First-principles data

HSE06 on r2SCAN+rVV10 geometries predicts that AlN:Lu (16.7 cat%), layered hexagonal structure with the layers fixed flat (Al40Lu8N48 SQS supercell, one configuration, coherent with wurtzite (0001) at -1% biaxial strain) (remark: this method missed its lab check) has a theoretical band gap (counting any defect levels) of 3.41 eV.
HSE06 ΔSCF on r2SCAN+rVV10 geometries predicts that a C atom (in a molecule with no bond to the surface; bonded to 3 C and Hf; one of 2 alike) of intact adsorbed Hf(MeCp)2Me(OMe) on amorphous SiO2 with 4.1 Si-CH3 per nm² (coverage 0.69 per nm²) (remark: not checked against measurements; one small patch, and a learned potential made the glass) has a core-level C 1s binding-energy shift (relative to C bonded to 3 C and Hf in gaseous Hf(MeCp)2Me(OMe)) of -0.90 eV.
r²SCAN gives an O atom (bonded to 4 In; 2.67 Å from the defect) at an O vacancy holding one H (charge +1; as H on metal; the missing O was bonded to 4 In; nearest metals In at 2.2 Å, In at 2.2 Å, In at 2.3 Å, In at 2.3 Å and In at 3.4 Å) in amorphous In-Ga-Zn oxide (In:Ga:Zn = 10:1:1) (remark: not checked against measurements; a learned potential made the glass; without the cell's charged background, about 0.2 eV higher per unit of positive charge; with the core hole its sign may differ) an initial-state O 1s binding-energy shift (relative to its element's mean in the defect-free film) of 0.01 eV and an initial-state O 1s binding-energy shift (relative to the same atom without the defect) of 0.34 eV.
PBEsol + Boltzmann transport with a constant mean free path predicts that Y3AlC (Pm-3m) (r2SCAN-optimized geometry) (remark: the same calculation in r2SCAN missed its lab check; its Fermi surface is small, so slight doping could change this greatly) has an apparent carrier density from the size of the mean Hall coefficient at 295 K of 0.0726 ×10²² cm⁻³ and a Hall mobility at 295 K per nm of mean free path of 4.07 cm²/(V s).